Crystal  Symmetry  System  Theory  Remark  Result
clean monoclinic HfO₂(1̄11)  -  ordered monolayer of the carboxylic acid C7H6O2 (R-COOH → RCOO* + H*, R = phenyl, H* on a surface anion)  rev-vdW-DF2  this kind of calculation missed its lab check  packing density with the lowest energy per molecule (out of 2.29 and 4.58) 2.29 molecules/nm²
gaseous Pt(C2H4)(CO)3⁻  -  doublet, in loosely held pieces, anion of: tricarbonyl(ethylene)platinum  ωB97X-D3(BJ)  -  zero-point energy 2.026 eV
amorphous InGaZnO4 with 6.9 OH per nm²  -  B atom (bonded to 3 F, and to O of the surface) of intact adsorbed BF3, coverage 0.86 per nm²  PBEsol ΔSCF on r2SCAN+rVV10 geometries  not checked against measurements; one small patch, and a learned potential made the glass; the surface is metastable, as it has a lower form; partly dissociated, with a bond stretched by over 18%; a bond of the surface opens  core-level B 1s binding-energy shift (relative to B bonded to 3 F in gaseous BF3) -4.07 eV
the reaction iPr-amd* + HI* → HiPr-amd* + I* on Cu(111)  -  HiPr-amd: N,N'-diisopropylacetamidine, iPr-amd: N,N'-diisopropylacetamidinate  rev-vdW-DF2  not checked against measurements  reaction energy (each species adsorbed separately) -1.78 eV
amorphous In-Ga-Zn oxide (In:Ga:Zn = 4:1:1)  -  O atom (bonded to 2 In and 2 Zn; to 2 In and 1 Zn without the defect; 3.82 Å from the defect) at interstitial H (charge -1; as a hydroxyl; nearest metals Zn at 2.5 Å, In at 2.8 Å, In at 2.8 Å, Ga at 3.0 Å and Ga at 3.1 Å)  r²SCAN  such values missed their lab check; a learned potential made the glass; it may ionize in a larger cell; metals trap two of the electrons, and in HSE06 such forms are almost never as stable as charge +1  quadrupole coupling C_Q of ¹⁷O 1.67 MHz; field-gradient asymmetry η 0.81
hydrogenated amorphous silicon (a-Si:H) containing 10% hydrogen (H₁₂Si₁₀₈ supercell)  -  one H2O molecule, at one cell's bottleneck, in a ring of 16 Si atoms, centred 1.42 Å from the nearest atom of the undisturbed glass, closest contact H to H 1.39 Å, at the transition state  r2SCAN+rVV10  a learned potential made the glass; for the intact gas, which may also react with the glass; one of the path's saddles is unconfirmed, so the barrier may be too low  harmonic wavenumber of the guest with the glass held still (7th highest mode) 280 cm-1; harmonic wavenumber of the guest with the glass held still (8th highest mode) 210 cm-1
anatase polymorph of TiO₂ with 1 Sc and 1 Ta incorporated substitutionally at Ti sites for every 8 formula units  -  most stable of the configurations tested, unstressed P4̄2m structure, axes as in ideal anatase with a ≤ b, single-domain constant-strain values at 0 K  r2SCAN+rVV10 with PBEsol's Born charges and ε∞  this method missed its lab check  mean static permittivity 63.7; static permittivity along a 84.8; static permittivity along b 84.8; static permittivity along c 21.7
InF₃(011̄2) surface  -  ligand transfer F* + HCl → Cl* + HF, which hands Cl to a top In atom (originally bonded to 6 F), lateral cell area of 1.17 nm²  RPBE//r2SCAN+rVV10  not checked against measurements  adsorption energy before reaction (negative if bound) 0.12 eV; reaction energy (from the separated reactants to the separated products) -0.21 eV; reaction energy (from the separated reactants to the adsorbed products, before desorption) -0.59 eV; desorption energy of the gaseous product 0.38 eV
zinc-blende SiC  -  Hᵢ-V_C, 3C polytype, charge 0, spin 1/2, about C2v symmetry, nucleus: Si with 4 C at 1.87 to 1.89 Å, 3.0 Å from the atom with the most spin, mean of 4 alike  HSE  the isotropic part lacks core polarization  isotropic ²⁹Si hyperfine coupling a -14.7 MHz; axial ²⁹Si hyperfine coupling b (A∥ = a + 2b) -1.24 MHz
SiO₂  P3₁21  trigonal α-quartz lattice, (0001)[1̄21̄0] shear loading, other strains unconstrained  r²SCAN  the indices depend on the axes' setting, which may be turned 180° about c from the usual one  strain energy (at 1.4% shear strain) 0.4 meV/atom; strain energy (at 3.5% shear strain) 2.5 meV/atom; strain energy (at 7% shear strain) 9.7 meV/atom; strain energy (at 10.5% shear strain) 21.7 meV/atom
Nb substituting for one W atom in the first layer of the W(110) surface  -  -  rev-vdW-DF2  -  height of Nb above the clean surface's top atoms 0.15 Å; displacement of Nb from the lattice site 0.15 Å; distance from Nb to the nearest W 2.78 Å; Bader charge of Nb 0.56 e; largest displacement of a host atom 0.03 Å
dissociation of adsorbed C₂H₆ into adsorbed C₂H₅ and H on Ir(211)  -  -  harmonic transition-state theory on r2SCAN+rVV10//rev-vdW-DF2  the same calculation in rev-vdW-DF2 missed its lab check on barriers  log10 of the forward rate constant in s⁻¹ (200 °C) 10.8; log10 of the forward rate constant in s⁻¹ (300 °C) 11.0; log10 of the forward rate constant in s⁻¹ (400 °C) 11.3; log10 of the backward rate constant in s⁻¹ (300 °C, per site at unit coverages) 2.8; log10 of the reaction probability per collision from the gas (300 °C) 0.0